DFT results

Calculations on Y4AuHg in P4/mmm (in the Y4AuZn lattice) with r²SCAN yield an incompressibility of 64 GPa.

With LDA, we obtain for MnFeCoNi in I-4m2 an incompressibility of 273 GPa.

Calculations on La3CuSnS7 in P63 with HSE06 yield an incompressibility of 58 GPa.

With GGA-PBEsol, we obtain for Ca4As2BrI in R-3m an incompressibility of 34 GPa.

Calculations on Sr3VN3 in Cmcm with SevenNet-0+D3(BJ) (machine-learned potential) yield an incompressibility of 63 GPa.

Calculations on NbAu2Co in P4/mmm (in the NbIr2Co lattice) with r²SCAN (remark: doubtful) yield an incompressibility of 325 GPa.

Calculations on Ag3Mn3VSe8 in R-3m with GGA-PBEsol yield an incompressibility of 67 GPa.

With PET-OMAD-S (machine-learned potential), we obtain for AgScSeS in R3m an incompressibility of 79 GPa.